Computed values

With GGA-PBEsol, we obtain for rhombohedral Ru3Rh3Co2(11-20) surface (R-3m) (slab thickness = 5.3 Å) a magnetic moment per atom of 0.54 μ_B/atom.

With LDA, we obtain for neutral antisite sulfur on the selenium sublattice (next to 1 Hg and 3 Zn) in triclinic ordered Hg0.25Zn0.75S0.25Se0.75 (P1) (32 atoms per supercell, pure elements as reference) (remark: doubtful: it includes the strain energy of another functional's geometry) a defect formation enthalpy ΔH_f of -0.20 eV.

Calculations on a neutral In-on-Sc antisite in ScPd5In2 (I4/mmm) (32-atom cell) with HSE yield a DOS within ~0.4 eV of E_F of 0.258 states/eV per atom.

Calculations on lead on the indium site in tetragonal CuInSiTe4 (I-4) (1 out of 5) with GGA-PBEsol yield a calculated largest gap near E_F of 0.659 eV and a calculated energy separation between the highest filled and lowest empty states of 0.000 eV.

Calculations on hexagonal BaGaAl(11-20) surface (P-6m2) (slab thickness = 13.3 Å) with GGA-PBEsol yield a surface energy per unit area of 0.92 J/m2.

With GGA-PBEsol, we obtain for Co2Cu2Al (I4/mmm) a B_0 of 186 GPa.

Calculations on tetragonal MnAgAl2 (P4/mmm) with HSE yield a DOS within ~0.4 eV of E_F of 0.255 states/eV per atom, a spin polarization near E_F of -3.94 % and a highest spin magnetic moment among all atomic sites of 3.744 μB.

Calculations on scandium on the titanium site in tetragonal Hf2TiSiO8 (I-4m2) (1 out of 4) with AM05 (remark: doubtful) yield a net μ_spin per cell of 0.002 μB and a highest spin magnetic moment among all atomic sites of 0.000 μB.